{"formula": "La₂Pd₃Zn₆", "sg": "P6̄2m, #189", "xc": "PBEsol", "elastic stiffness coefficient c33 [GPa]": 109.2, "elastic stiffness coefficient c44 [GPa]": 19.16, "Poisson's ratio (Voigt–Reuss–Hill average)": 0.390, "longitudinal wave velocity of the polycrystalline aggregate [km/s]": 3.736, "polycrystalline transverse sound velocity [km/s]": 1.587, "Debye temperature from elastic constants [K]": 201.9}
{"formula": "CuSiO₃", "sg": "Pmma, #51", "case": "antimony incorporated on the copper sublattice (Sb_{Cu}), on 1 of 8 sublattice sites", "xc": "LDA+U", "remark": "not the ground state", "net spin magnetization integrated over the cell [Bohr magnetons]": 6, "largest local magnetic moment (spin contribution) [Bohr magnetons]": 0.676}
{"formula": "Ti₄GaC₂As(112̄0) surface", "sg": "P6̄m2, #187", "case": "thickness t = 6.2 Å", "xc": "r²SCAN", "density of states within about 0.2 eV of the Fermi energy [states/eV per atom]": 0.557}
{"formula": "CaAl2S2Se2", "sg": "Cccm", "case": "neutral S vacancy, 56-atom cell", "xc": "mTASK", "calculated widest band gap in the vicinity of the Fermi level [eV]": 3.934, "calculated HOMO-LUMO gap [eV]": 3.934}
{"formula": "Zr6AuBi2", "sg": "P31m", "case": "Hf substituting for Zr (11-fold site), 1 in 18", "xc": "PET-OMat-S (machine-learned potential)", "ΔE_sub [eV]": 0.41}
{"formula": "WMoCrC3", "sg": "P-6", "case": "Ni substituting for Cr, 1 in 6", "xc": "PBEsol", "density of states within about 0.4 eV of the Fermi energy [states/eV per atom]": 0.359}
{"formula": "LuWN₃", "sg": "C2/c, #15", "xc": "HSE06", "cell volume per atom [Å3/atom]": 15.0}
{"formula": "orthorhombic Pt₃Si(001) surface", "case": "thickness t = 8.3 Å", "xc": "r²SCAN", "mean nearest-neighbour distance [Å]": 2.342, "slab thickness between the outermost nuclei [Å]": 7.177, "min. internuclear distance [Å]": 2.260}